Calculated properties

- quartz (silicon dioxide) in P3_221, No. 154, nearest-neighbor C_O–Sn_Si pair, charge -1, spin 1/2, about C1 symmetry, nucleus: O with 2 Si at 1.59 to 1.62 Å, 2.76 Å from the atom with the most spin: hybrid DFT (HSE06) ¹⁷O A-tensor eigenvalue of smallest magnitude -2.98 MHz, ¹⁷O HFC principal value Aii (second largest in magnitude) -3.39 MHz, ¹⁷O principal hyperfine coupling constant (largest in magnitude) -7.11 MHz, core spin-polarisation contribution to A_iso(¹⁷O) 0.68 MHz
- baddeleyite-type hafnia, point defect Au_Hf, charge -2, spin 1/2, about C1 symmetry, nucleus: O with 3 Hf at 2.08 to 2.22 Å and 1 Au at 2.09 Å, 2.09 Å from the atom with the most spin: hybrid DFT (HSE06) ¹⁷O A-tensor eigenvalue of smallest magnitude -35.9 MHz, ¹⁷O HFC principal value Aii (second largest in magnitude) -36.1 MHz, ¹⁷O principal hyperfine coupling constant (largest in magnitude) -73.6 MHz, core spin-polarisation contribution to A_iso(¹⁷O) 9.68 MHz